Formula, Symmetry, Case, Theory, Result
Eu2BrClF2, P21/m, -, r²SCAN, volume 21 Å³/atom
GdPtCu2Zn2, Imm2, element: Gd, r2SCAN+rVV10, field gradient Vzz at Gd 2.61 10²¹ V/m²; asymmetry η of the gradient at Gd 0.95; quadrupole coupling of ¹⁵⁵Gd 80.30 MHz; quadrupole resonance frequency of ¹⁵⁵Gd 45.80 MHz